First-principles data

Calculations on CsLuCdSe3 [Cmcm] with HSEsol yield a net magnetic moment of 0.00 μB per atom.
Calculations on MoTcSi [Pnma] with DFT (r2SCAN) yield a net magnetic moment of 0.00 μB per atom.
With DFT (r2SCAN), we obtain for La2TaNbO2N4 [P1] a net magnetic moment of 0.00 μB per atom.
With HSE06+D3, we obtain for (S6)(As4O6) [R-3m] a net magnetic moment of 0.00 μB per atom.
Calculations on ScMoB4 [Pbam] with DFT (r2SCAN) yield a net magnetic moment of 0.00 μB per atom.
With DFT (r2SCAN), we obtain for Lu5Zr3Co16 [P3m1] a net magnetic moment of 0.78 μB per atom.
With DFT (PBEsol), we obtain for Sc6ZrTe9 [P-31m] a net magnetic moment of 0.00 μB per atom.
Calculations on Al₃CoMn₂ [P4/mmm] with DFT (r2SCAN) yield a net magnetic moment of 0.00 μB per atom.
Calculations on Pt₂NiSe₃ [P4₂/mbc] with hybrid DFT (HSE06) yield a net magnetic moment of 0.00 μB per atom.
Calculations on nickelic oxide (Ni₂O₃) [R3̄c] with DFT (r2SCAN) yield a net magnetic moment of 0.40 μB per atom.
With r²SCANh, we obtain for AlCu₃Si₂B₁₂ [P4₂/mmc] a net magnetic moment of 0.00 μB per atom.
With DFT (r2SCAN), we obtain for double perovskite MgSr₂TeO₆ [I4/m] a net magnetic moment of 0.00 μB per atom.
Calculations on Ga₄AuAg₃Te₈ [P4̄] with r²SCAN+rVV10 yield a net magnetic moment of 0.00 μB per atom.
With DFT (r2SCAN), we obtain for AlB2-type zirconium boride a net magnetic moment of 0.00 μB per atom.
With hybrid DFT (HSE06), we obtain for LaB3O6 [Pca21] a net magnetic moment of 0.00 μB per atom.
Calculations on V6O13 [Fmmm] with DFT (r2SCAN) (remark: the magnetic order is undecided) yield a net magnetic moment of 0.00 μB per atom.